Computed values

Crystal  Symmetry  System  Method  Remark  Result
a-InGaZnO4 (cooling rate 270 K/ps)  -  O atom (bonded to 1 In and 2 Ga; 3.42 Å from the defect) at interstitial H (charge -1; as a hydroxyl; nearest metals Zn at 2.6 Å, Zn at 2.7 Å, Zn at 2.8 Å, In at 2.9 Å and In at 3.3 Å)  DFT (r2SCAN)  not checked against measurements; a learned potential made the glass; metals trap two of the electrons, and in HSE06 such forms are almost never as stable as charge +1; includes a lasting rearrangement of the glass; without the cell's charged background, about 0.2 eV higher per unit of positive charge; with the core hole its sign may differ  initial-state O 1s binding-energy shift (relative to its element's mean in the defect-free film) -0.27 eV; initial-state O 1s binding-energy shift (relative to the same atom without the defect) -0.07 eV
non-crystalline In–Ga–Zn oxide with [In]:[Ga]:[Zn] = 1:1:2  -  O atom (neighbours Ga at 1.81 Å (which has 3 O), In at 2.07 Å (5 O), In at 2.16 Å (5 O); 2.71 Å from the defect) at an O vacancy (charge +1; the missing O was bonded to 1 In and 2 Ga; nearest metals Ga at 1.8 Å, In at 2.3 Å, Ga at 3.0 Å, Zn at 3.1 Å and Ga at 3.4 Å)  DFT (r2SCAN)  a learned potential made the glass; it may ionize in a larger cell; this form is never the stable one in HSE06  net s spin on the atom (in its PAW sphere) 0.011 electrons; net p spin on the atom (in its PAW sphere) 0.059 electrons
gas-phase reaction Si(CH3)3(N(CH3)2) + Si(OH)(OSiH3)3 → Si(OH)(CH3)3 + Si(OSiH3)3(N(CH3)2)  -  second reactant: a molecular model of a lone silanol; surface modeled: silica  ωB97X-D3(BJ)  -  activation entropy at 298 K and 1 bar (from separated reactants, singlet path) -283.0 J/(mol K); zero-point contribution to the activation enthalpy (from separated reactants, singlet path) 16.7 kJ/mol
the gas-phase reaction MoOF3 + SiH4 → Mo(O)HF2 + SiH3F  -  -  PBE0-D3(BJ)  not checked against measurements  reaction enthalpy at 298 K -38.2 kJ/mol; reaction entropy at 298 K and 1 bar 5 J/(mol K)
wurtzite-type AlN with calcium substituted on 16.7% and titanium on 16.7% of the cation sites  -  σ = 0, single SQS configuration, Al32Ca8Ti8N48  r2SCAN+rVV10  -  effective coordination number of N 3.5; mean bond length of N 1.918 Å
B82-Zr2Al  P6_3/mmc, #194  r2SCAN-relaxed structure  DFT (r2SCAN)  -  product ρλ of resistivity and mean free path (constant mean free path, along a) 15.4 ×10⁻¹⁶ Ω m²; product ρλ of resistivity and mean free path (constant mean free path, along c) 9.29 ×10⁻¹⁶ Ω m²; product ρλ of resistivity and mean free path (constant mean free path, from the conductivity's mean over directions) 12.7 ×10⁻¹⁶ Ω m²
acetylacetone (enol) adsorbed on Si0.5Ge0.5(100), with OH on each dimer's Si and H on its Ge, on alternate sides of the row  -  coverage 0.82 per nm², reacted: 1 of its O on 1 Si, 1 of its C on 1 Ge, inserted into a surface bond, and in the surface 1 Ge-Si bond opened  HSE06-D3//r2SCAN+rVV10  not checked against measurements; one random arrangement of the alloy; other products may be lower  reactive adsorption energy from the gas (negative if exothermic) -1.03 eV
gas-phase dissociation Al(NMe2)⁺ → Al + NMe2⁺  -  -  ωB97M-V//ωB97X-D3(BJ)  not checked against measurements; a ground state's spin is unsure; the ion is taken intact, though it has a lower isomer  dissociation energy at 0 K 4.92 eV
clean Mo(110)  -  ordered monolayer of the amine C18H39N (R-NH2 → RNH2*, R = octadecyl), 4.77 molecules per square nanometre, with 1 in the computational cell  rev-vdW-DF2  this kind of calculation missed its lab check; such changes were mostly too negative  change in work function on coating -2.74 eV
α-cristobalite SiO2(101) with 4.9 single silanols per nm²  -  etch step (*CH2)SiF2(CH3) + HF(g) + NH3(g) → *CH3 + NH3(g) + SiF3(CH3)(g) (HF breaking the last Si-C back bond, with NH3 as the proton's relay), 1.63 nm² cell  r2SCAN+rVV10  not checked against measurements; a lower adsorbed state, with the proton already passed, may exist  co-adsorption energy of both molecules before reaction (negative if bound) -1.52 eV
non-crystalline In–Ga–Zn oxide with [In]:[Ga]:[Zn] = 2:2:1  -  In atom (neighbours O at 2.09, 2.12, 2.13, 2.15, 2.24 and 2.32 Å; nearest metal Ga at 2.96 Å), pristine, quenched model 5  DFT (r2SCAN)  not checked against measurements; a learned potential made the glass  initial-state In 1s binding-energy shift (relative to its element's mean in the defect-free film) -0.48 eV
yttrium-doped Al0.75Sc0.25N, hexagonal BN-like polymorph with planarity enforced, 16.7% cation-site doping  -  epitaxially strained to the (0001) plane of the wurtzite phase at -2% biaxial strain, single Al28Sc12Y8N48 SQS  r2SCAN+rVV10  -  volume per cation site 22.02 Å³; c/a ratio 1.435; mean in-plane stress (positive if tensile) -28.1 GPa
CH2C(CH)CH2_ads on ruthenium (10-15)  -  -  RPBE//rev-vdW-DF2  the same calculation in rev-vdW-DF2 missed its lab check  formation energy (against CH4(g) and H2(g)) 3.91 eV
non-crystalline In–Ga–Zn oxide with [In]:[Ga]:[Zn] = 1:1:4  -  In atom (bonded to 5 O; 2.80 Å from the defect) at interstitial H (charge -1; as a hydroxyl; nearest metals Zn at 2.5 Å, Zn at 2.6 Å, In at 2.7 Å, In at 2.8 Å and Zn at 2.9 Å)  LAK on r2SCAN geometries  such values missed their lab check, which had only other elements; a learned potential made the glass; it may ionize in a larger cell; metals trap two of the electrons, and in HSE06 such forms are almost never as stable as charge +1; the sign means little, as η is near 1  quadrupole coupling C_Q of ¹¹⁵In -129 MHz
F-substituted bixbyite In2O3(111) (initially bare, 0.6 O nm⁻² replaced, 2 F for each)  -  1.78 nm² supercell  r2SCAN+rVV10  -  mean Bader charge (added F bonded to 2 In) -0.79 e; mean F-In bond length (added F bonded to 2 In) 2.249 Å
surface obtained by adding 5.1 HF units per nm² to clean Si(100) with p(2×2) dimer buckling  -  recoil ejection of SiF2 from the surface, COM kick to SiF2 along the outward normal, 2 Si-Si bonds to slab, group's Si at depth 1.37 Å from topmost atom, A_cell = 1.18 nm², T = 0 K  HSE06 on r2SCAN geometries  the same calculation in r2SCAN missed its lab check on differences between elements' cohesive energies  frozen-atom removal energy (to take neutral SiF2 far away with every atom frozen) 3.52 eV